Relaxed structures from a DFT study of a neutral N atom on Ge's site in clean Ge(001)-2×1, strained by −3.0% in its plane

They can include metastable forms and reference structures, such as a clean host or a free molecule. Learned potentials proposed many of the starting structures, and made any amorphous part.

A slab (Ge111H16N, net moment 1 μB), relaxed in r2SCAN+rVV10 with the first 32 atoms held:
128
Lattice="10.975 0 0 0 10.975 0 0 0 32.5" pbc="T T F"
H 3.304 0.56 6
H 8.791 0.56 6
H 4.928 2.184 6
H 10.415 2.184 6
H 0.56 3.304 6
H 6.047 3.304 6
H 2.184 4.928 6
H 7.671 4.928 6
H 3.304 6.047 6
H 8.791 6.047 6
H 4.928 7.671 6
H 10.415 7.671 6
H 0.56 8.791 6
H 6.047 8.791 6
H 2.184 10.415 6
H 7.671 10.415 6
Ge 4.116 1.372 7.026
Ge 9.603 1.372 7.026
Ge 1.372 4.116 7.026
Ge 6.859 4.116 7.026
Ge 4.116 6.859 7.026
Ge 9.603 6.859 7.026
Ge 1.372 9.603 7.026
Ge 6.859 9.603 7.026
Ge 0 0 8.47
Ge 5.487 0 8.47
Ge 2.744 2.744 8.47
Ge 8.231 2.744 8.47
Ge 0 5.487 8.47
Ge 5.487 5.487 8.47
Ge 2.744 8.231 8.47
Ge 8.231 8.231 8.47
Ge 1.371 1.372 9.902
Ge 6.857 1.374 9.913
Ge 4.118 4.113 9.913
Ge 9.604 4.116 9.902
Ge 1.371 6.86 9.911
Ge 6.859 6.86 9.902
Ge 4.116 9.603 9.902
Ge 9.604 9.602 9.911
Ge 2.743 0 11.337
Ge -0.001 2.744 11.34
Ge 8.232 5.489 11.338
Ge 5.486 8.231 11.34
Ge 8.231 0.001 11.353
Ge 5.488 2.744 11.367
Ge 2.745 5.487 11.352
Ge 0 8.231 11.36
Ge 4.103 1.359 12.797
Ge 9.608 1.377 12.789
Ge 1.367 4.11 12.787
Ge 6.873 4.128 12.796
Ge 4.122 6.863 12.788
Ge 9.595 6.852 12.794
Ge 1.381 9.611 12.792
Ge 6.852 9.6 12.787
Ge 0.012 0.014 14.232
Ge 2.728 2.735 14.236
Ge 8.248 2.754 14.237
Ge 5.504 5.506 14.237
Ge 10.966 5.472 14.233
Ge 2.755 8.237 14.231
Ge 8.218 8.227 14.231
Ge 5.473 10.956 14.237
Ge 6.848 1.379 15.642
Ge 4.125 4.112 15.64
Ge 1.368 6.86 15.646
Ge 9.603 9.607 15.643
Ge 1.359 1.381 15.713
Ge 9.619 4.106 15.715
Ge 6.859 6.876 15.713
Ge 4.119 9.582 15.712
Ge 8.227 0.013 17.063
Ge 5.486 2.747 17.09
Ge 2.753 5.484 17.063
Ge 8.239 5.491 17.143
Ge 10.966 8.23 17.075
Ge 2.743 10.972 17.138
Ge 0.002 2.743 17.206
Ge 5.49 8.229 17.2
Ge 1.34 9.584 18.539
Ge 9.533 1.341 18.588
Ge 4.138 1.384 18.554
Ge 6.845 4.101 18.554
Ge 1.446 4.153 18.581
Ge 4.084 6.789 18.584
Ge 9.632 6.876 18.559
Ge 6.901 9.67 18.574
Ge 5.537 0.085 20.038
Ge 8.159 2.732 20.048
Ge 2.819 2.763 20.037
Ge 5.454 5.394 20.05
Ge 0.069 5.533 19.999
Ge 2.696 8.19 19.966
Ge 8.263 8.271 19.984
Ge 10.909 10.918 19.989
Ge 1.313 1.391 21.303
Ge 9.628 4.133 21.331
Ge 6.83 6.887 21.319
Ge 4.124 9.584 21.283
Ge 1.41 6.859 21.536
Ge 9.578 9.597 21.535
Ge 6.735 1.523 21.676
Ge 4.258 3.948 21.677
Ge 2.792 0.068 22.625
Ge 8.209 5.5 22.686
N 5.498 2.736 22.795
Ge 10.966 2.754 22.805
Ge 5.476 8.261 22.771
Ge 8.218 0.012 23.053
Ge 2.796 5.48 23.05
Ge 0.006 8.224 23.06
Ge 4.378 1.445 23.987
Ge 6.655 4.048 24.021
Ge 1.513 9.77 24.302
Ge 9.849 1.214 24.428
Ge 1.181 4.247 24.403
Ge 9.509 6.708 24.373
Ge 4.327 6.795 24.43
Ge 6.766 9.556 24.379
Ge 2.269 2.206 24.996
Ge 8.788 3.278 24.995
Ge 3.633 9.016 25.169
Ge 7.511 7.502 25.515
Ge 5.831 5.565 25.943
Ge 5.266 10.866 25.853
Ge 0.698 0.461 25.996
Ge 10.377 5.007 25.99

A slab (Ge111H16N, net moment 1 μB), relaxed in r2SCAN+rVV10 with the first 32 atoms held:
128
Lattice="10.975 0 0 0 10.975 0 0 0 32.5" pbc="T T F"
H 3.304 0.56 6
H 8.791 0.56 6
H 4.928 2.184 6
H 10.415 2.184 6
H 0.56 3.304 6
H 6.047 3.304 6
H 2.184 4.928 6
H 7.671 4.928 6
H 3.304 6.047 6
H 8.791 6.047 6
H 4.928 7.671 6
H 10.415 7.671 6
H 0.56 8.791 6
H 6.047 8.791 6
H 2.184 10.415 6
H 7.671 10.415 6
Ge 4.116 1.372 7.026
Ge 9.603 1.372 7.026
Ge 1.372 4.116 7.026
Ge 6.859 4.116 7.026
Ge 4.116 6.859 7.026
Ge 9.603 6.859 7.026
Ge 1.372 9.603 7.026
Ge 6.859 9.603 7.026
Ge 0 0 8.47
Ge 5.487 0 8.47
Ge 2.744 2.744 8.47
Ge 8.231 2.744 8.47
Ge 0 5.487 8.47
Ge 5.487 5.487 8.47
Ge 2.744 8.231 8.47
Ge 8.231 8.231 8.47
Ge 1.371 1.373 9.903
Ge 6.857 1.374 9.911
Ge 4.119 4.112 9.911
Ge 9.601 4.118 9.904
Ge 1.372 6.859 9.911
Ge 6.86 6.86 9.904
Ge 4.115 9.603 9.903
Ge 9.604 9.603 9.911
Ge 0.001 2.747 11.34
Ge 8.229 5.488 11.346
Ge 5.49 8.234 11.341
Ge 2.739 10.973 11.34
Ge 8.232 0.003 11.351
Ge 5.484 2.74 11.365
Ge 2.749 5.487 11.351
Ge 0 8.23 11.357
Ge 4.101 1.357 12.798
Ge 9.607 1.381 12.786
Ge 1.371 4.112 12.786
Ge 6.862 4.122 12.798
Ge 4.126 6.863 12.786
Ge 9.598 6.854 12.795
Ge 1.376 9.608 12.795
Ge 6.857 9.603 12.788
Ge 10.973 0.01 14.232
Ge 2.722 2.729 14.238
Ge 8.246 2.756 14.236
Ge 0.003 5.481 14.232
Ge 5.491 5.498 14.242
Ge 2.762 8.239 14.229
Ge 8.219 8.226 14.234
Ge 5.479 10.96 14.238
Ge 6.851 1.383 15.649
Ge 1.35 1.369 15.708
Ge 4.102 4.112 15.652
Ge 9.621 4.118 15.699
Ge 1.379 6.869 15.652
Ge 6.862 6.863 15.705
Ge 4.133 9.578 15.71
Ge 9.59 9.613 15.657
Ge 8.197 0 17.09
Ge 5.495 2.768 17.088
Ge 2.728 5.478 17.092
Ge 8.265 5.51 17.143
Ge 0.007 8.249 17.076
Ge 2.753 10.97 17.124
Ge 10.95 2.734 17.182
Ge 5.491 8.201 17.195
Ge 4.143 1.39 18.528
Ge 6.871 4.122 18.545
Ge 1.371 9.583 18.544
Ge 9.511 1.354 18.588
Ge 1.379 4.141 18.581
Ge 4.109 6.761 18.598
Ge 9.654 6.904 18.568
Ge 6.885 9.62 18.598
Ge 5.491 0.042 20.011
Ge 2.815 2.786 19.981
Ge 0.006 5.514 20.037
Ge 2.7 8.145 19.975
Ge 8.309 8.284 20.036
Ge 10.932 10.951 19.952
Ge 8.122 2.726 20.067
Ge 5.523 5.415 20.076
Ge 1.308 1.447 21.266
Ge 4.056 9.594 21.307
Ge 9.499 4.179 21.402
Ge 6.879 6.922 21.404
Ge 1.437 6.791 21.542
Ge 9.636 9.674 21.547
Ge 6.643 1.491 21.624
Ge 4.302 3.893 21.594
N 5.311 2.546 22.571
Ge 2.68 0.07 22.657
Ge 0.02 2.859 22.745
Ge 5.513 8.368 22.798
Ge 8.121 5.495 22.928
Ge 8.261 0.134 23.034
Ge 2.946 5.46 23.006
Ge 0.067 8.232 23.017
Ge 4.227 1.534 23.855
Ge 1.566 3.989 24.329
Ge 9.772 1.529 24.387
Ge 9.561 6.847 24.401
Ge 4.292 6.988 24.38
Ge 1.663 9.511 24.384
Ge 7.142 9.46 24.419
Ge 6.964 3.799 24.54
Ge 5.035 10.428 24.911
Ge 0.976 0.701 25.1
Ge 6.368 6.042 25.213
Ge 10.442 4.759 25.251
Ge 2.782 2.402 25.787
Ge 3.423 8.754 25.979
Ge 8.838 3.07 26.12
Ge 7.975 7.812 26.089

A slab (Ge111H16N), relaxed in r2SCAN+rVV10 with the first 32 atoms held:
128
Lattice="10.975 0 0 0 10.975 0 0 0 32.5" pbc="T T F"
H 3.304 0.56 6
H 8.791 0.56 6
H 4.928 2.184 6
H 10.415 2.184 6
H 0.56 3.304 6
H 6.047 3.304 6
H 2.184 4.928 6
H 7.671 4.928 6
H 3.304 6.047 6
H 8.791 6.047 6
H 4.928 7.671 6
H 10.415 7.671 6
H 0.56 8.791 6
H 6.047 8.791 6
H 2.184 10.415 6
H 7.671 10.415 6
Ge 4.116 1.372 7.026
Ge 9.603 1.372 7.026
Ge 1.372 4.116 7.026
Ge 6.859 4.116 7.026
Ge 4.116 6.859 7.026
Ge 9.603 6.859 7.026
Ge 1.372 9.603 7.026
Ge 6.859 9.603 7.026
Ge 0 0 8.47
Ge 5.487 0 8.47
Ge 2.744 2.744 8.47
Ge 8.231 2.744 8.47
Ge 0 5.487 8.47
Ge 5.487 5.487 8.47
Ge 2.744 8.231 8.47
Ge 8.231 8.231 8.47
Ge 1.372 1.371 9.906
Ge 6.86 1.371 9.908
Ge 4.115 4.116 9.908
Ge 9.6 4.119 9.907
Ge 1.373 6.859 9.908
Ge 6.863 6.856 9.907
Ge 4.115 9.604 9.906
Ge 9.603 9.604 9.908
Ge 2.744 0 11.349
Ge 5.486 2.742 11.349
Ge 10.972 2.746 11.341
Ge 0.001 8.233 11.349
Ge 5.49 8.229 11.341
Ge 8.231 0 11.351
Ge 2.744 5.487 11.35
Ge 8.231 5.487 11.358
Ge 4.115 1.37 12.794
Ge 9.604 1.378 12.787
Ge 1.366 4.114 12.787
Ge 6.853 4.113 12.797
Ge 4.121 6.861 12.787
Ge 9.609 6.863 12.797
Ge 1.373 9.605 12.794
Ge 6.858 9.597 12.787
Ge 0.004 0.013 14.232
Ge 2.737 2.745 14.23
Ge 8.227 2.738 14.237
Ge 0.005 5.486 14.24
Ge 5.482 5.489 14.24
Ge 2.75 8.231 14.23
Ge 8.236 8.237 14.237
Ge 5.484 10.962 14.232
Ge 1.375 1.376 15.688
Ge 6.857 1.351 15.673
Ge 4.094 4.121 15.676
Ge 9.594 4.119 15.677
Ge 1.393 6.854 15.676
Ge 6.869 6.856 15.677
Ge 4.112 9.599 15.688
Ge 9.605 9.624 15.673
Ge 2.744 0 17.136
Ge 8.231 0 17.142
Ge 5.466 2.727 17.085
Ge 10.967 2.755 17.121
Ge 8.231 5.488 17.135
Ge 0.021 8.248 17.085
Ge 5.495 8.22 17.121
Ge 2.744 5.488 17.156
Ge 6.828 4.084 18.53
Ge 9.634 6.891 18.53
Ge 4.117 1.381 18.572
Ge 9.597 1.397 18.578
Ge 1.33 4.132 18.593
Ge 4.157 6.843 18.593
Ge 1.37 9.594 18.571
Ge 6.865 9.578 18.578
Ge 5.516 0.009 19.999
Ge 2.71 2.745 20.001
Ge 8.195 2.768 20.015
Ge 5.509 5.422 20.043
Ge 10.953 5.553 20.043
Ge 2.777 8.23 20.001
Ge 8.267 8.207 20.015
Ge 10.947 10.966 19.999
Ge 1.305 1.39 21.426
Ge 4.182 9.586 21.426
Ge 6.875 1.359 21.477
Ge 4.065 4.095 21.481
Ge 9.418 4.291 21.466
Ge 7.044 6.684 21.466
Ge 1.422 6.88 21.481
Ge 9.588 9.616 21.477
N 8.231 5.487 22.529
Ge 2.744 0 22.842
Ge 10.865 2.853 22.834
Ge 5.597 8.122 22.834
Ge 5.515 2.773 22.886
Ge 10.947 8.202 22.886
Ge 8.231 0 22.982
Ge 2.744 5.488 22.976
Ge 7.059 4.424 23.892
Ge 9.404 6.551 23.892
Ge 4.209 1.299 24.412
Ge 9.727 1.283 24.427
Ge 1.245 4.189 24.377
Ge 4.243 6.786 24.377
Ge 1.279 9.676 24.412
Ge 6.736 9.692 24.427
Ge 8.97 3.466 25.016
Ge 7.493 7.508 25.017
Ge 2.073 2.092 25.181
Ge 3.415 8.883 25.18
Ge 10.454 5.29 25.777
Ge 6.009 5.685 25.777
Ge 0.414 0.398 26.048
Ge 5.073 10.577 26.047

A slab (Ge111H16N), relaxed in r2SCAN+rVV10 with the first 32 atoms held:
128
Lattice="10.975 0 0 0 10.975 0 0 0 32.5" pbc="T T F"
H 3.304 0.56 6
H 8.791 0.56 6
H 4.928 2.184 6
H 10.415 2.184 6
H 0.56 3.304 6
H 6.047 3.304 6
H 2.184 4.928 6
H 7.671 4.928 6
H 3.304 6.047 6
H 8.791 6.047 6
H 4.928 7.671 6
H 10.415 7.671 6
H 0.56 8.791 6
H 6.047 8.791 6
H 2.184 10.415 6
H 7.671 10.415 6
Ge 4.116 1.372 7.026
Ge 9.603 1.372 7.026
Ge 1.372 4.116 7.026
Ge 6.859 4.116 7.026
Ge 4.116 6.859 7.026
Ge 9.603 6.859 7.026
Ge 1.372 9.603 7.026
Ge 6.859 9.603 7.026
Ge 0 0 8.47
Ge 5.487 0 8.47
Ge 2.744 2.744 8.47
Ge 8.231 2.744 8.47
Ge 0 5.487 8.47
Ge 5.487 5.487 8.47
Ge 2.744 8.231 8.47
Ge 8.231 8.231 8.47
Ge 1.372 1.372 9.906
Ge 6.859 1.371 9.908
Ge 4.115 4.116 9.908
Ge 9.6 4.119 9.907
Ge 1.372 6.859 9.908
Ge 6.863 6.856 9.907
Ge 4.115 9.603 9.906
Ge 9.603 9.604 9.908
Ge 2.744 0 11.349
Ge 5.486 2.742 11.349
Ge 10.973 2.746 11.341
Ge 0.001 8.232 11.349
Ge 5.49 8.229 11.341
Ge 8.231 0 11.35
Ge 2.744 5.487 11.35
Ge 8.231 5.487 11.358
Ge 4.114 1.371 12.794
Ge 9.605 1.377 12.787
Ge 1.366 4.115 12.787
Ge 6.856 4.109 12.797
Ge 4.122 6.86 12.787
Ge 9.606 6.865 12.797
Ge 1.374 9.604 12.794
Ge 6.857 9.597 12.787
Ge -0.001 0.007 14.23
Ge 2.731 2.74 14.231
Ge 8.233 2.739 14.24
Ge 0.006 5.492 14.237
Ge 5.481 5.483 14.237
Ge 2.756 8.235 14.232
Ge 8.229 8.236 14.24
Ge 5.488 10.968 14.23
Ge 1.367 1.369 15.688
Ge 6.865 1.35 15.677
Ge 4.094 4.114 15.673
Ge 9.599 4.125 15.677
Ge 6.863 6.85 15.677
Ge 1.392 6.862 15.674
Ge 4.12 9.606 15.688
Ge 9.597 9.625 15.676
Ge 2.743 0 17.135
Ge 5.47 2.723 17.085
Ge 10.963 2.751 17.121
Ge 2.743 5.487 17.142
Ge 8.231 5.487 17.136
Ge 5.499 8.223 17.121
Ge 0.016 8.253 17.086
Ge 8.231 0 17.156
Ge 6.828 4.084 18.53
Ge 9.634 6.891 18.53
Ge 4.124 1.373 18.57
Ge 9.586 1.413 18.594
Ge 1.347 4.121 18.578
Ge 4.14 6.854 18.578
Ge 1.362 9.602 18.571
Ge 6.875 9.561 18.593
Ge 10.973 0.033 20.002
Ge 2.752 2.771 19.998
Ge 8.165 2.765 20.045
Ge 5.512 5.452 20.016
Ge 10.95 5.523 20.015
Ge 2.734 8.203 19.998
Ge 8.296 8.209 20.045
Ge 5.488 10.943 20
Ge 1.352 1.44 21.425
Ge 4.133 9.539 21.423
Ge 6.837 1.32 21.482
Ge 4.103 4.129 21.476
Ge 9.426 4.302 21.466
Ge 7.033 6.674 21.468
Ge 1.383 6.845 21.476
Ge 9.623 9.653 21.481
N 8.23 5.487 22.528
Ge 2.741 0 22.839
Ge 10.864 2.856 22.834
Ge 5.594 8.123 22.832
Ge 5.515 2.771 22.887
Ge 10.943 8.201 22.886
Ge 8.23 -0.001 22.978
Ge 2.744 5.486 22.978
Ge 7.169 4.31 23.893
Ge 9.293 6.655 23.89
Ge 4.042 1.46 24.409
Ge 9.531 1.498 24.376
Ge 1.464 3.991 24.427
Ge 4.03 6.98 24.423
Ge 1.444 9.507 24.41
Ge 6.934 9.473 24.38
Ge 10.259 4.752 25.021
Ge 6.21 6.218 25.022
Ge 0.653 0.669 25.179
Ge 4.834 10.299 25.18
Ge 8.433 3.264 25.777
Ge 8.034 7.705 25.775
Ge 2.348 2.326 26.047
Ge 3.138 8.638 26.044

A slab (Ge111H16N), relaxed in r2SCAN+rVV10 with the first 32 atoms held:
128
Lattice="10.975 0 0 0 10.975 0 0 0 32.5" pbc="T T F"
H 3.304 0.56 6
H 8.791 0.56 6
H 4.928 2.184 6
H 10.415 2.184 6
H 0.56 3.304 6
H 6.047 3.304 6
H 2.184 4.928 6
H 7.671 4.928 6
H 3.304 6.047 6
H 8.791 6.047 6
H 4.928 7.671 6
H 10.415 7.671 6
H 0.56 8.791 6
H 6.047 8.791 6
H 2.184 10.415 6
H 7.671 10.415 6
Ge 4.116 1.372 7.026
Ge 9.603 1.372 7.026
Ge 1.372 4.116 7.026
Ge 6.859 4.116 7.026
Ge 4.116 6.859 7.026
Ge 9.603 6.859 7.026
Ge 1.372 9.603 7.026
Ge 6.859 9.603 7.026
Ge 0 0 8.47
Ge 5.487 0 8.47
Ge 2.744 2.744 8.47
Ge 8.231 2.744 8.47
Ge 0 5.487 8.47
Ge 5.487 5.487 8.47
Ge 2.744 8.231 8.47
Ge 8.231 8.231 8.47
Ge 1.373 1.373 9.902
Ge 6.86 1.371 9.909
Ge 4.115 4.115 9.92
Ge 9.603 4.116 9.901
Ge 1.371 6.86 9.909
Ge 6.859 6.859 9.902
Ge 4.116 9.603 9.901
Ge 9.603 9.603 9.913
Ge 2.746 0.001 11.338
Ge 0.001 2.746 11.338
Ge 8.23 5.486 11.338
Ge 5.486 8.23 11.338
Ge 8.23 0.002 11.357
Ge 5.493 2.738 11.362
Ge 2.738 5.493 11.362
Ge 0.002 8.23 11.357
Ge 4.114 1.356 12.796
Ge 9.612 1.381 12.787
Ge 1.356 4.114 12.796
Ge 6.874 4.119 12.794
Ge 4.119 6.874 12.794
Ge 9.595 6.851 12.788
Ge 1.381 9.612 12.787
Ge 6.851 9.595 12.788
Ge 0.011 0.011 14.226
Ge 2.737 2.737 14.222
Ge 8.262 2.759 14.244
Ge 5.493 5.493 14.222
Ge 10.947 5.478 14.246
Ge 8.219 8.219 14.229
Ge 2.759 8.262 14.244
Ge 5.478 10.947 14.246
Ge 6.871 1.367 15.636
Ge 4.115 4.116 15.643
Ge 1.366 6.871 15.636
Ge 9.603 9.603 15.637
Ge 1.377 1.377 15.687
Ge 6.851 6.851 15.69
Ge 4.12 9.602 15.75
Ge 9.602 4.12 15.75
Ge 5.498 2.739 17.06
Ge 2.738 5.498 17.06
Ge 10.973 8.239 17.073
Ge 8.238 10.973 17.073
Ge 2.746 0.049 17.176
Ge 0.049 2.746 17.176
Ge 8.182 5.492 17.186
Ge 5.492 8.182 17.186
Ge 9.596 1.352 18.54
Ge 9.615 6.89 18.543
Ge 1.353 9.595 18.54
Ge 6.89 9.615 18.544
Ge 4.161 1.457 18.593
Ge 6.777 4.069 18.605
Ge 1.458 4.16 18.593
Ge 4.07 6.777 18.604
Ge 0.02 0.019 19.979
Ge 5.522 0.023 19.967
Ge 8.205 2.698 19.981
Ge 0.024 5.522 19.967
Ge 2.7 8.204 19.98
Ge 8.248 8.248 19.997
Ge 2.972 2.971 20.132
Ge 5.286 5.286 20.132
Ge 1.458 1.46 21.339
Ge 9.6 4.117 21.324
Ge 6.799 6.802 21.332
Ge 4.114 9.603 21.325
N 4.132 4.131 21.406
Ge 6.798 1.416 21.485
Ge 1.417 6.797 21.485
Ge 9.631 9.63 21.515
Ge 2.75 0.003 22.748
Ge 0.002 2.754 22.747
Ge 5.323 2.955 22.744
Ge 2.957 5.321 22.743
Ge 8.252 5.517 22.743
Ge 5.514 8.256 22.744
Ge 8.213 0.04 22.989
Ge 0.042 8.211 22.988
Ge 6.945 4.087 24.25
Ge 4.091 6.941 24.25
Ge 3.981 1.506 24.257
Ge 1.513 3.977 24.258
Ge 9.573 1.524 24.351
Ge 9.477 6.92 24.352
Ge 6.926 9.473 24.354
Ge 1.526 9.566 24.353
Ge 10.38 4.834 25.125
Ge 6.194 6.189 25.144
Ge 4.839 10.374 25.127
Ge 0.723 0.718 25.156
Ge 8.62 3.171 25.937
Ge 3.175 8.614 25.939
Ge 2.406 2.4 25.972
Ge 7.867 7.861 26.025

A slab (Ge111H16N), relaxed in r2SCAN+rVV10 with the first 32 atoms held:
128
Lattice="10.975 0 0 0 10.975 0 0 0 32.5" pbc="T T F"
H 3.304 0.56 6
H 8.791 0.56 6
H 4.928 2.184 6
H 10.415 2.184 6
H 0.56 3.304 6
H 6.047 3.304 6
H 2.184 4.928 6
H 7.671 4.928 6
H 3.304 6.047 6
H 8.791 6.047 6
H 4.928 7.671 6
H 10.415 7.671 6
H 0.56 8.791 6
H 6.047 8.791 6
H 2.184 10.415 6
H 7.671 10.415 6
Ge 4.116 1.372 7.026
Ge 9.603 1.372 7.026
Ge 1.372 4.116 7.026
Ge 6.859 4.116 7.026
Ge 4.116 6.859 7.026
Ge 9.603 6.859 7.026
Ge 1.372 9.603 7.026
Ge 6.859 9.603 7.026
Ge 0 0 8.47
Ge 5.487 0 8.47
Ge 2.744 2.744 8.47
Ge 8.231 2.744 8.47
Ge 0 5.487 8.47
Ge 5.487 5.487 8.47
Ge 2.744 8.231 8.47
Ge 8.231 8.231 8.47
Ge 1.372 1.372 9.902
Ge 6.86 1.371 9.909
Ge 4.116 4.116 9.919
Ge 9.603 4.116 9.901
Ge 1.371 6.86 9.909
Ge 6.858 6.858 9.902
Ge 4.116 9.603 9.901
Ge 9.603 9.603 9.913
Ge 2.745 0.001 11.338
Ge 0.001 2.745 11.338
Ge 8.23 5.485 11.338
Ge 5.485 8.23 11.338
Ge 8.229 0.001 11.357
Ge 5.493 2.738 11.362
Ge 2.738 5.493 11.362
Ge 0.001 8.229 11.357
Ge 4.112 1.357 12.794
Ge 9.611 1.38 12.788
Ge 1.357 4.112 12.794
Ge 6.875 4.117 12.796
Ge 9.594 6.85 12.788
Ge 4.117 6.875 12.796
Ge 1.38 9.611 12.788
Ge 6.85 9.594 12.788
Ge 0.012 0.012 14.229
Ge 2.738 2.738 14.222
Ge 8.259 2.753 14.245
Ge 5.493 5.493 14.223
Ge 10.945 5.472 14.244
Ge 8.22 8.22 14.227
Ge 2.753 8.259 14.245
Ge 5.472 10.945 14.244
Ge 6.865 1.361 15.637
Ge 4.115 4.116 15.643
Ge 1.36 6.865 15.636
Ge 9.602 9.603 15.638
Ge 1.38 1.38 15.691
Ge 9.604 4.111 15.75
Ge 6.853 6.853 15.688
Ge 4.111 9.604 15.75
Ge 5.492 2.734 17.061
Ge 2.734 5.493 17.061
Ge 10.967 8.233 17.073
Ge 8.233 10.968 17.074
Ge 2.74 0.049 17.185
Ge 0.049 2.739 17.185
Ge 8.183 5.485 17.177
Ge 5.485 8.183 17.176
Ge 9.592 1.341 18.544
Ge 9.612 6.879 18.54
Ge 1.341 9.591 18.543
Ge 6.88 9.611 18.54
Ge 4.162 1.454 18.604
Ge 6.773 4.072 18.594
Ge 1.455 4.161 18.604
Ge 4.073 6.774 18.594
Ge 5.533 0.027 19.981
Ge 8.206 2.709 19.967
Ge 0.028 5.532 19.981
Ge 2.709 8.207 19.966
Ge 8.214 8.213 19.978
Ge 10.96 10.959 19.997
Ge 2.948 2.948 20.131
Ge 5.26 5.259 20.133
Ge 1.432 1.435 21.327
Ge 9.602 4.118 21.323
Ge 6.772 6.775 21.336
Ge 4.113 9.606 21.323
N 4.102 4.101 21.404
Ge 6.815 1.433 21.487
Ge 1.435 6.813 21.486
Ge 9.579 9.577 21.515
Ge 10.951 2.717 22.738
Ge 5.277 2.91 22.743
Ge 2.913 5.274 22.741
Ge 8.227 5.482 22.746
Ge 5.477 8.23 22.744
Ge 2.715 10.956 22.74
Ge 8.193 0.019 22.989
Ge 0.022 8.19 22.988
Ge 4.15 1.284 24.249
Ge 1.292 4.137 24.245
Ge 6.728 4.25 24.257
Ge 4.254 6.721 24.257
Ge 6.71 9.63 24.348
Ge 1.314 9.731 24.35
Ge 9.735 1.308 24.351
Ge 9.642 6.703 24.352
Ge 2.046 2.035 25.14
Ge 8.837 3.395 25.128
Ge 3.4 8.83 25.127
Ge 7.514 7.504 25.155
Ge 10.598 5.056 25.936
Ge 5.066 10.586 25.937
Ge 0.373 0.367 26.022
Ge 5.829 5.823 25.97

A slab (Ge111H16N), relaxed in r2SCAN+rVV10 with the first 32 atoms held:
128
Lattice="10.975 0 0 0 10.975 0 0 0 32.5" pbc="T T F"
H 3.304 0.56 6
H 8.791 0.56 6
H 4.928 2.184 6
H 10.415 2.184 6
H 0.56 3.304 6
H 6.047 3.304 6
H 2.184 4.928 6
H 7.671 4.928 6
H 3.304 6.047 6
H 8.791 6.047 6
H 4.928 7.671 6
H 10.415 7.671 6
H 0.56 8.791 6
H 6.047 8.791 6
H 2.184 10.415 6
H 7.671 10.415 6
Ge 4.116 1.372 7.026
Ge 9.603 1.372 7.026
Ge 1.372 4.116 7.026
Ge 6.859 4.116 7.026
Ge 4.116 6.859 7.026
Ge 9.603 6.859 7.026
Ge 1.372 9.603 7.026
Ge 6.859 9.603 7.026
Ge 0 0 8.47
Ge 5.487 0 8.47
Ge 2.744 2.744 8.47
Ge 8.231 2.744 8.47
Ge 0 5.487 8.47
Ge 5.487 5.487 8.47
Ge 2.744 8.231 8.47
Ge 8.231 8.231 8.47
Ge 1.373 1.373 9.902
Ge 6.86 1.371 9.909
Ge 4.115 4.115 9.919
Ge 9.603 4.116 9.901
Ge 1.371 6.86 9.909
Ge 6.859 6.859 9.902
Ge 4.115 9.603 9.901
Ge 9.603 9.603 9.913
Ge 2.746 0.001 11.339
Ge 0.001 2.746 11.337
Ge 8.23 5.486 11.338
Ge 5.486 8.231 11.337
Ge 8.23 0.002 11.357
Ge 5.493 2.738 11.362
Ge 2.738 5.494 11.362
Ge 0.002 8.23 11.357
Ge 4.114 1.356 12.797
Ge 9.612 1.382 12.787
Ge 1.356 4.114 12.796
Ge 6.874 4.118 12.795
Ge 4.119 6.875 12.793
Ge 9.595 6.851 12.788
Ge 1.381 9.611 12.788
Ge 6.851 9.595 12.788
Ge 0.01 0.012 14.226
Ge 2.738 2.738 14.223
Ge 8.262 2.758 14.244
Ge 5.492 5.493 14.222
Ge 10.947 5.478 14.246
Ge 8.219 8.219 14.228
Ge 2.76 8.261 14.244
Ge 5.479 10.947 14.246
Ge 6.871 1.366 15.637
Ge 4.114 4.118 15.643
Ge 1.366 6.871 15.636
Ge 9.6 9.606 15.637
Ge 1.379 1.376 15.687
Ge 9.602 4.119 15.749
Ge 6.852 6.85 15.69
Ge 4.121 9.602 15.75
Ge 5.498 2.742 17.058
Ge 2.736 5.497 17.063
Ge 10.973 8.242 17.069
Ge 8.236 10.972 17.078
Ge 2.748 0.049 17.177
Ge 0.048 2.745 17.175
Ge 8.183 5.491 17.185
Ge 5.494 8.182 17.185
Ge 9.597 1.351 18.541
Ge 9.619 6.891 18.537
Ge 1.354 9.594 18.538
Ge 6.89 9.611 18.549
Ge 4.163 1.46 18.592
Ge 6.778 4.068 18.604
Ge 1.457 4.155 18.595
Ge 4.072 6.776 18.603
Ge 0.021 0.016 19.978
Ge 5.521 0.026 19.968
Ge 8.205 2.698 19.981
Ge 0.024 5.523 19.964
Ge 2.701 8.204 19.979
Ge 8.253 8.242 19.997
Ge 2.976 2.971 20.133
Ge 5.286 5.285 20.13
Ge 1.454 1.464 21.337
Ge 9.59 4.13 21.322
Ge 6.794 6.805 21.327
Ge 4.103 9.614 21.324
N 4.133 4.132 21.402
Ge 6.805 1.411 21.488
Ge 1.424 6.791 21.482
Ge 9.635 9.623 21.514
Ge 10.972 2.768 22.734
Ge 5.332 2.948 22.75
Ge 2.967 5.314 22.734
Ge 5.512 8.269 22.73
Ge 2.738 0.009 22.758
Ge 8.238 5.52 22.75
Ge 8.222 0.034 22.988
Ge 0.048 8.202 22.987
Ge 1.524 3.968 24.249
Ge 4.133 6.918 24.231
Ge 3.99 1.495 24.264
Ge 9.612 1.503 24.334
Ge 6.97 4.049 24.267
Ge 6.933 9.466 24.349
Ge 9.483 6.91 24.351
Ge 1.548 9.528 24.367
Ge 10.397 4.826 25.126
Ge 6.23 6.161 25.141
Ge 4.845 10.357 25.128
Ge 0.757 0.687 25.154
Ge 8.664 3.141 25.94
Ge 3.205 8.572 25.935
Ge 2.413 2.395 25.97
Ge 7.875 7.856 26.023
